DFT results

Crystal	System	Functional	Result
product complex for the gas-phase abstraction reaction TiCl4 + SiCl3 → TiCl3 + SiCl4	doublet	ωB97X-D3(BJ)	scissile Ti–Cl bond distance 3.67 Å; Mayer bond index of the Ti-Cl bond that the reaction cleaves 0.02; Si-Cl bond distance (bond that forms during the reaction) 2.00 Å; Mayer bond order of the new Si–Cl bond made by the reaction 1.31
gas-phase insertion TiCpCl3 + SiH2 → Ti(SiH2Cl)CpCl2	-	ωB97X-D3(BJ)	Ti···Cl distance for the cleaved bond in the product 3.80 Å; Mayer bond order of the broken Ti-Cl bond in the product 0.03; length of the newly formed Ti–Si bond in the product 2.50 Å; Mayer's bond order for the new titanium-silicon bond in the reaction product 0.89; length of the newly formed Si–Cl bond in the product 2.08 Å; Mayer's bond order for the new silicon-chlorine bond in the reaction product 1.06
reactant complex (RC) for the abstraction TiCl4(g) + H(g) → TiCl3(g) + HCl(g)	doublet	ωB97X-D3(BJ)	scissile Ti–Cl bond distance 2.16 Å; Mayer bond index of the Ti-Cl bond that the reaction cleaves 1.19; H-Cl bond distance (bond that forms during the reaction) 3.71 Å; Mayer bond order of the new H–Cl bond made by the reaction 0.00
gas-phase ligand-exchange reaction TiF4 + BCl3 → TiClF3 + BCl2F	-	ωB97X-D3(BJ)	new Ti–Cl bond length in the first product 2.17 Å; Mayer's bond order for the new titanium-chlorine bond in the first-listed product 1.12; Hirshfeld partial charge on the Ti atom of the first product 0.74 e; r_B–F (new bond in product 2) 1.32 Å; Mayer bond order between the newly bonded B and F atoms in the second product 1.27; Hirshfeld charge on B in the second product 0.25 e
transition state of the gas-phase ligand exchange TiCpCl3 + Al(CH3)3 → Ti(CH3)CpCl2 + Al(CH3)2Cl	singlet path, step 2 of 2	ωB97X-D3(BJ)	scissile Ti–Cl bond distance 3.01 Å; Mayer bond index of the Ti-Cl bond that the reaction cleaves 0.25; scissile Al–C bond distance 2.42 Å; Mayer bond index of the Al-C bond that the reaction cleaves 0.24; Ti-C bond distance (bond that forms during the reaction) 2.15 Å; Mayer bond order of the new Ti–C bond made by the reaction 0.98
gas-phase conversion of TiCl4 to Ti(SiH3)Cl3 via silylation by Si2H6 with release of SiH3Cl	-	ωB97X-D3(BJ)	r(Ti–Cl) of the reacting bond in the first reactant 2.16 Å; Mayer bond order (MBO) of the reactive Ti–Cl bond in the first reactant 1.20; net charge on the Ti atom in reactant 1 by Hirshfeld partitioning 0.42 e; reacting Si–Si bond distance in reactant 2 2.33 Å; bond order (Mayer) of the second reactant's Si-Si bond involved in the reaction 0.95; q(Si) (Hirshfeld, reacting atom of reactant 2) 0.2 e
gas-phase insertion reaction of SiH2 with TiCl4 giving Ti(SiH2Cl)Cl3	-	ωB97X-D3(BJ)	Ti···Cl distance for the cleaved bond in the product 3.67 Å; Mayer bond order of the broken Ti-Cl bond in the product 0.05; length of the newly formed Ti–Si bond in the product 2.50 Å; Mayer's bond order for the new titanium-silicon bond in the reaction product 0.94; length of the newly formed Si–Cl bond in the product 2.05 Å; Mayer's bond order for the new silicon-chlorine bond in the reaction product 1.13
gaseous TiCl2(OEt)⁺	singlet, cation of: dichloro(ethoxo)titanium	ωB97X-D3(BJ)	centre-to-ligand Ti–Cl distance 2.126 Å; Ti–O interatomic distance 1.674 Å; Cl-Ti-Cl bond angle 114 °; minimum Cl-Ti-O angle 111 °; max. bond angle Cl-Ti-O 112 °
product complex for the gas-phase abstraction reaction TiCl4 + CH3 → TiCl3 + CH3Cl	doublet	ωB97X-D3(BJ)	scissile Ti–Cl bond distance 2.45 Å; Mayer bond index of the Ti-Cl bond that the reaction cleaves 0.46; C-Cl bond distance (bond that forms during the reaction) 1.79 Å; Mayer bond order of the new C–Cl bond made by the reaction 0.89
gaseous TiCl(OEt)	name: chloro(ethoxo)titanium	ωB97X-D3(BJ)	Ti–Cl interatomic distance 2.273 Å; Ti–O interatomic distance 1.801 Å; ∠Cl–Ti–O 177 °
gaseous TiClBr⁺	doublet, cation of: bromochlorotitanium	ωB97X-D3(BJ)	Ti–Cl interatomic distance 2.122 Å; Ti–Br interatomic distance 2.265 Å; ∠Br–Ti–Cl 124 °
the gas-phase protolysis TiCpCl3 + HCOOH → Ti(HCOO)CpCl2 + HCl	-	ωB97X-D3(BJ)	r(Ti–Cl) of the reacting bond in the first reactant 2.21 Å; Mayer bond order (MBO) of the reactive Ti–Cl bond in the first reactant 1.14; net charge on the Ti atom in reactant 1 by Hirshfeld partitioning 0.35 e; H–O interatomic distance for the bond undergoing reaction in the second reactant 0.97 Å; H–O Mayer bond order in the second reactant (reacting bond) 0.95
gaseous TiCl3I⁻	doublet, anion of: trichloroiodotitanium	ωB97X-D3(BJ)	centre-to-ligand Ti–Cl distance 2.272 Å; Ti–I interatomic distance 2.638 Å; θ_min(Cl–Ti–Cl) 106 °; max. bond angle Cl-Ti-Cl 114 °; minimum Cl-Ti-I angle 106 °; max. bond angle Cl-Ti-I 110 °
gaseous TiCl2(NEt2)	name: dichloro(diethylamido)titanium	ωB97X-D3(BJ)	centre-to-ligand Ti–Cl distance 2.235 Å; Ti–N interatomic distance 1.852 Å; Cl-Ti-Cl bond angle 123 °; ∠Cl–Ti–N 118 °
gaseous TiCl2(NEtMe)⁻	triplet, anion of: dichloro(ethylmethylamido)titanium	ωB97X-D3(BJ)	centre-to-ligand Ti–Cl distance 2.370 Å; Ti–N interatomic distance 1.987 Å; Cl-Ti-Cl bond angle 130 °; ∠Cl–Ti–N 115 °